At the optB86b-vdW on r²SCAN geometries level, a substitutional Co impurity at the Al site in Ru2Al3 (I4/mmm, no. 139) (energetically preferred site among the inequivalent ones) (remark: not checked against measurements) shows a Co impurity formation energy, referenced to bulk Co and bulk Al of 1.90 eV. According to r²SCAN+rVV10 on rescaled r²SCAN geometries, the O interstitial in zirconium disilicide (Cmcm, no. 63) (in equilibrium with O2 at 1 bar, compound phases excluded) (remark: not checked against measurements; beyond the dilute limit, so only a formal value) has a log₁₀ solubility of O (O/host atomic ratio) at 100 °C of 15.4, a log₁₀ solubility of O (O/host atomic ratio) at 400 °C of 6.4 and a log₁₀ solubility of O (O/host atomic ratio) at 800 °C of 2.3. According to RPBE//rev-vdW-DF2, SiH3SiHSiH3 on Co/Si-terminated CoSi(100) in the presence of preadsorbed PF3 (4.3 × 10¹⁴ cm⁻²) (1.17 nm² surface supercell) (remark: the same calculation in rev-vdW-DF2 missed its lab check on clean surfaces; an adsorbate has partly split) has a formation energy w.r.t. SiH4(g) + H2(g) of 1.45 eV and a change in adsorption energy relative to the clean surface (positive = weaker binding) of 3.61 eV. At the HSE06 (partly with r²SCAN force constants) + T-matrix level, interstitial Fe in bixbyite In2O3 (Ia-3) (charge +3, 5 unpaired electrons) (remark: not checked against measurements; the defect's scattering is probably a little low; a charged defect's resonance can depend on the cell's size; leaves out scattering by the defect's spin or reorientation) shows a first (lowest) phonon-scattering resonance frequency, from phase shifts, whether sharp or broad of 1.4 THz. At the RPBE//rev-vdW-DF2 level, HCHO(a) → CH2(a) + O(a) on Ir(111) precovered with 1.9 hexafluoroacetylacetonato ligands/nm² (1.61 nm² cell, hfac: hexafluoroacetylacetonate) shows an activation energy from the adsorbed reactant of 1.42 eV and a reverse Ea relative to isolated adsorbed products of 1.47 eV. At the HSE06 hybrid DFT level, Tc on Al's site in wurtzite AlN (P63mc) (charge -1, spin 5/2, about C3v symmetry, nucleus: N with 3 Al at 1.83 to 1.84 Å and 1 Tc at 2.15 Å, 2.15 Å from the atom with the most spin, mean of 3 alike) shows a spin-up minus spin-down p occupation in the atom's PAW sphere of 0.073 electrons. According to a mean-field microkinetic model on r²SCAN+rVV10//rev-vdW-DF2 (worse than guessing on published processes), MoCl5-then-NH3 thermal ALD of Mo2N on Mo/N-terminated β-Mo2N (001) (doses: 10 Pa for 2 s then 100 Pa for 10 s, with 5 s purges) (remark: this model missed its lab check; the model lacks some of a nitride's states, so a lack of growth may be false; saturation is unsure, as dense layers rebuild the surface; no growth of Mo2N; that may be false, as this functional puts deposition too far uphill) has a net Mo atom uptake per ALD cycle at 400 °C of 0.00 atoms/nm² and a net N atom uptake per ALD cycle at 400 °C of 0.00 atoms/nm². At the rev-vdW-DF2//r²SCAN+rVV10 level, the ligand transfer F* + AlCl(CH3)2 → Cl* + AlF(CH3)2, which hands Cl to a top Sc atom (originally bonded to 5 F; already with 1 Cl in place of as many F) on ScF3(100) at its fivefold site (surface unit cell of 1.62 nm²) (remark: not checked against measurements) shows an adsorption energy E_ads prior to reaction, with negative values for exothermic adsorption of -1.91 eV. At the DD-r²SCAN level, a S substitutional adjacent to a S substitutional in carbon (Fd-3m, no. 227) (most favourable atomic arrangement for each defect charge) shows an algebraically smallest eigenvalue of Pij, the elastic dipole tensor, in the +1 charge state with EF at the valence-band edge (positive if the crystal expands) of 29.3 eV, an elastic dipole tensor, middle principal component, q = +1, EF at VBM, positive if the defect expands the lattice of 32.8 eV and a largest principal elastic dipole component, q = +1, Fermi level referenced to and set at the VBM (positive sign for lattice dilation) of 73.0 eV. According to r²SCAN+rVV10, a single Zn adatom on TiN(111), with a full layer of O in the places of the next N (remark: this method missed its lab check on barriers; an idealized termination) has a surface migration energy by the hopping mechanism, easiest direction of 0.001 eV. According to r²SCAN + one-dimensional multiphonon theory with HSE06 coupling, Na on Ga's site in beta-Ga2O3 (C2/m) (on the Ga site with 6 O neighbours at a mean 2.00 Å, net spin 2 μB at charge +2 and 1 μB at charge +1) (remark: one charge would lose its carrier to a band; the host also self-traps holes; the repulsion is overstated; such values missed their lab check badly, and real capture can be far faster) has a σp (direct multiphonon, 300 K, q = +1) of 3.9e-24 cm². At the harmonic transition-state theory on r²SCAN+rVV10//rev-vdW-DF2 level, the reaction N2H4* → NH2NH* + H* on Ru(0001) precovered with 1.3 hfac per nm² (1.59 nm² cell, hfac: hexafluoroacetylacetonate) (remark: the same calculation in rev-vdW-DF2 missed its lab check on clean surfaces' barriers; any barrier to entering the layer is left out) shows a log10 of the reactive sticking coefficient at 300 °C, neglecting site blocking by the layer of 0.0. According to LAK on r²SCAN geometries, a Ga atom (bonded to 5 O at 1.81 to 2.07 Å) in amorphous 10:1:1 indium-gallium-zinc oxide (quenched, defect-free, sample ID 5) (remark: such values missed their lab check; a learned potential made the glass) has a gallium-71 quadrupolar coupling C_Q of -17.2 MHz. At the RPBE on r²SCAN+rVV10 geometries level, a wurtzite Al0.67Sc0.33N(0001) thin-film capacitor with its top and bottom W(110) electrodes shorted together (8 cation planes thick, ordered alloy with zigzag chains of the rarer cation, bcc W strained to fit the film, abrupt single-domain model, with 1 N added for each outermost cation at its top interface, polarized away from the top interface) (remark: not checked against measurements; an electrode reconstructed) shows an electric field across the film thickness (negative when opposing the polarisation) of -5.7 MV/cm. According to HSE06 on r²SCAN geometries, an O atom (bonded to 3 In and 1 Ga; 3.34 Å from the defect) at interstitial H (charge -1; as a hydroxyl; nearest metals In at 2.6 Å, In at 2.7 Å, In at 2.7 Å, In at 3.0 Å and In at 3.1 Å) in amorphous In-Ga-Zn oxide (In:Ga:Zn = 4:1:1) (remark: such values missed their lab check; a learned potential made the glass; it may ionize in a larger cell; metals trap two of the electrons, and in HSE06 such forms are almost never as stable as charge +1) has a ¹⁷O quadrupolar coupling constant C_Q of 2.51 MHz. According to HSE06-D3(BJ)//r²SCAN+rVV10, the reaction O-H* + GeCl4 → O-GeCl3* + HCl (first ligand exchange) on monoclinic HfO2(-111) hydroxylated to 2.3 terminal OH/nm² and 2.3 bridging OH/nm² (1.31 nm² surface cell) (remark: not checked against measurements; other bonds change too) has a ΔE from infinitely separated reactants to infinitely separated products of -0.42 eV, a ΔE_rxn from separated reactants to products still adsorbed on the surface of -1.08 eV and an energy required to desorb the gaseous product of 0.66 eV. At the r²SCAN-D4//ωB97X-D3(BJ) level, the gas-phase EI fragmentation TeH(NiPr2) + e⁻ → [Te(NiPr2)]⁺ + H + 2e⁻ (remark: not checked against measurements; a ground state's spin is unsure) shows a reaction threshold energy from thermochemistry at 0 K of 9.36 eV. At the PBEsol ΔSCF on HSE06 geometries level, an added S atom (bonded to 3 Ga at 2.22 to 2.25 Å; 0.4 Å into the GaN from the interface at the N face (000-1) of GaN) at an N dangling bond (backed by three Ga) with S in place of the N (charge 0; 0.4 Å into the GaN from the interface at the N face (000-1) of GaN) in a stack of SiO2/GaN stack with interfaces on the polar GaN faces (remark: atoms' shifts narrowly missed their lab check; one small model of the interface) shows a sulfur 2p3/2 core-electron binding energy (ref. GaN VBM, single-line experimental calibration) of 160.96 eV. According to PBEsol ΔSCF on r²SCAN+rVV10 geometries, a Cl atom (bonded to 3 Au of the surface) of the adsorbed product of the step MoO2Cl2 → MoO2Cl* + Cl* on bare Au(111) (coverage 0.86 per nm²) (remark: its lab check passed, but had no case like this; the real surface's full reconstruction is left out; the product may have lower forms) has a BE(Cl 2p3/2) relative to the Fermi edge with single-line experimental calibration of 197.60 eV. At the PBEsol on r²SCAN geometries level, a substitutional Rh impurity at the Ta site in tantalum nitride (P-62m, no. 189) (most stable of the symmetry-inequivalent sites, chemical-potential limits from the pure elements or the onset of spontaneous vacancies, other compounds neglected) (remark: not checked against measurements; may not be converged with the cell's size) shows a solution energy of Rh under Ta-rich conditions, relative to bulk Rh of 3.36 eV and a solution energy of Rh under N-rich conditions, relative to bulk Rh of 0.67 eV. According to optB88-vdW on rev-vdW-DF2 geometries, an ordered monolayer of the thiol C2H6S (R-SH → RS* + ½ H2, R = ethyl) on bare Pt(111) (3.75 molecules per nm², 1 per cell) (remark: this kind of calculation missed its lab check; such changes were mostly too negative; noisy by about 0.05 eV) has a coating-induced work function change of -2.07 eV. According to HSE06 hybrid DFT, interstitial H near the interface of amorphous La2O3 on amorphous HfO2 (6.3 Å into the amorphous La2O3 from interface 2, bonded to 1 O at charge +1, bonded to 4 La at charge -1) (remark: one site in one model; the H stays a proton, with its electrons on the stack's own atoms; this method missed its lab check) has an isotropic La-139 hyperfine coupling constant of the atom with the largest spin density, charge state 0 of 318.3 MHz. According to r²SCAN+rVV10, a single Al atom adsorbed on Ag(111) at a biaxial strain of −3% has a nearest-neighbour distance to Ag at the preferred adsorption site of 2.59 Å, a height above the topmost atom of the clean surface at the most stable adsorption site of 2.00 Å, an atoms-in-molecules (AIM) charge at the lowest-energy site of 0.77 e, a size of the adatom's Hirshfeld spin moment at its lowest-energy binding site of 0.00 Bohr magnetons and an energy cost of moving from the fcc to the hcp hollow of 0.030 eV. At the HSE06 hybrid DFT level, a substitutional Bi impurity at the Sn site in rutile tin dioxide (total spin moment of 0 μB in the +1 charge state and 1 μB in the 0 charge state) (remark: such barriers missed their lab check, and real ones can be far lower) shows a classical hole capture barrier at charge 0 from the configuration coordinate diagram of 0.57 eV.